{"compound": "gas-phase dissociative electron attachment e⁻ + GeMe2(tBu) → GeMe2 + tBu⁻", "method": "ωB97M-V//ωB97X-D3(BJ)", "remark": "not checked against measurements; a structure keeps a stray imaginary mode", "thermochemical threshold at 0 K [eV]": 1.78}
{"compound": "N2* → 2 N* on NH-precovered Ru(0001) (5.9 NH/nm²)", "system": "supercell area of 1.02 nm²", "method": "optB88-vdW//rev-vdW-DF2", "remark": "the same calculation in rev-vdW-DF2 missed its lab check on clean surfaces' barriers; the barrier may be too high, as the path starts above the reactants' lowest state", "activation energy from the adsorbed reactant [eV]": 2.06, "ETS − E(separately adsorbed products) [eV]": 2.62, "ETS − E(gas-phase reactant) [eV]": 1.23, "change in apparent activation energy relative to the clean surface, both measured from the gas phase [eV]": 0.41}
{"compound": "surface-hydroxylated (0001) α-Al2O3 (areal density of bridging OH = 15.3 nm⁻²)", "system": "surface O atom (bonded to Al, and to Ti of the adsorbate; accepting an H bond from O; 0.2 Å above the adsorbate-free surface's top heavy atom) beside the adsorbed product of the step O-H* + O-TiCl3* → (O)2TiCl2* + HCl (earlier: TiCl4 binds at O-H and loses Cl as HCl), at a coverage of 0.73/nm²", "method": "r2SCAN ΔSCF on r2SCAN+rVV10 geometries", "remark": "its lab check passed, but had no case like this; the product may have lower forms", "O 1s BE (vs. E_vac of the adsorbate-free surface, one-point calibration to experiment) [eV]": 534.46, "oxygen 1s core-electron binding energy shift (ΔCEBE) from the same level in the substrate [eV]": 0.22, "ΔBE_initial(O 1s) vs. substrate peak [eV]": 0.83, "final-state relaxation term in BE(O 1s) − BE(substrate O 1s) [eV]": -0.61}
{"compound": "gaseous AlH3(C2H4)", "system": "name: (ethylene)trihydridoaluminium", "method": "PBE0-D3(BJ)//ωB97X-D3(BJ)", "remark": "not checked against measurements", "IP_vert [eV]": 10.21, "IE_ad (rearranged cation structure) [eV]": 7.40, "electron affinity (adiabatic) [eV]": 0.85, "anion VDE [eV]": 2.13}
{"compound": "splitting of a free GeBr2I molecule into neutral GeBrI and Br fragments", "method": "ωB97M-V//ωB97X-D3(BJ)", "remark": "not checked against measurements", "bond cleavage energy at 0 K [eV]": 1.48}
{"compound": "gas-phase dissociative electron attachment e⁻ + Ta(NtBu)(OH)2 → Ta(NtBu)(OH)⁻ + OH", "method": "B2GP-PLYP-D3(BJ)//ωB97X-D3(BJ)", "remark": "not checked against measurements", "thermochemical threshold at 0 K [eV]": 4.63}
{"compound": "the gas-phase dissociative ionization e⁻ + TiF4(NMe3) → TiF4⁺ + NMe3 + 2 e⁻", "method": "r2SCAN-D4//ωB97X-D3(BJ)", "remark": "not checked against measurements", "thermochemical threshold at 0 K [eV]": 15.28}
{"compound": "wurtzite Ga0.75Sc0.25N with 4.17% In on the cation sublattice", "system": "cell and ions relaxed to zero stress, one Ga34Sc12In2N48 SQS cell, single ferroelectric domain", "method": "r2SCAN+rVV10", "remark": "not checked against measurements", "C11 [GPa]": 295, "C12 [GPa]": 140, "C13 [GPa]": 120, "C33 [GPa]": 264, "C44 [GPa]": 79}
{"compound": "InGaZnO4", "space_group": "P2/m", "system": "Si on Ga's site next to Zn on Ga's site, Ga and Zn ordered in rows, charge 0, atom: Zn with 5 O at 1.98 to 2.22 Å, part of the defect", "method": "HSE06 ΔSCF on r2SCAN geometries", "remark": "such values missed their lab check, which had only other elements", "Zn 2p core-level shift relative to the perfect crystal [eV]": -0.04}
{"compound": "wurtzite Al0.75Sc0.25N with 8.33% Y on the cation sublattice", "system": "ε = +2% (biaxial), (0001) film, Al32Sc12Y4N48 SQS supercell, collective wurtzite-to-wurtzite inversion via the layered-hexagonal geometry", "method": "LDA", "remark": "the same calculation in r2SCAN+rVV10 missed its lab check; real films switch at far lower fields", "intrinsic Ec from the steepest slope of the path (forward) [MV/cm]": 14.0, "intrinsic Ec from the steepest slope of the path (backward) [MV/cm]": 12.6}
{"compound": "Ru_5/ML-WS2 (ML = monolayer)", "system": "energetically preferred flat adsorption geometry", "method": "r2SCAN+rVV10", "remark": "the flat form isn't level", "minimum Ru-Ru interatomic distance in the cluster [Å]": 2.38, "nearest-neighbor distance to a surface S atom [Å]": 2.16, "qB(cluster) [e]": 0.90, "total Hirshfeld spin moment of the cluster [μB]": 5.4, "E_adh, frozen free-cluster reference (positive = bound) [eV]": 5.29}
{"compound": "reaction RuCl4* + AlCl3* → AlCl4* + RuCl3* on the Al-terminated RuAl(100) surface", "method": "RPBE//rev-vdW-DF2", "remark": "close to its periodic image, so may depend on the cell's size", "barrier height from the separately adsorbed reactants [eV]": 1.30}
{"compound": "4H-SiC(0001) surface with one OH group bonded to each topmost Si", "system": "MoO2Cl2 adsorbed, surface cell area 0.98 nm², p = 10 Pa", "method": "transition-state theory on optB88-vdW//r2SCAN+rVV10", "remark": "not checked against measurements; on the hexagonally stacked one of this polytype's two terraces", "lg θeq for molecular adsorption at 250 °C, with no reactions considered": -8.6}
{"compound": "Mo", "system": "substitutional Al impurity (Al_Mo)", "method": "r²SCAN", "remark": "the same calculation in PBEsol missed its lab check", "relaxation volume ΔV_rel [Å3]": -1.4, "formation energy sensitivity to equibiaxial tensile strain in the (110) plane, ∂E_form/∂ε [meV/%]": 27, "formation energy change per unit tensile strain under [100] uniaxial stress [meV/%]": 12}
{"compound": "gaseous AlCl2(NEt2)", "system": "name: dichloro(diethylamido)aluminium", "method": "binary-encounter-Bethe (BEB) theory on Hartree-Fock orbitals with an ωB97M-V threshold", "remark": "not checked against measurements", "maximum total electron-impact ionization cross section [Å²]": 21.0, "electron energy at the ionization cross section maximum [eV]": 74}
{"compound": "formation of B(NH2)3 and B(OH)3 from B(NH2)2(NHB(OH)2) and H2O in aqueous solution", "system": "1 M undissociated species in pure water, implicit solvent only", "method": "ωB97M-V/SMD//B3LYP-D4", "remark": "checked against only a few measurements", "reaction free energy at 25 °C [kJ mol⁻¹]": -36.5, "ΔE_elec of reaction [kJ mol⁻¹]": -14.1}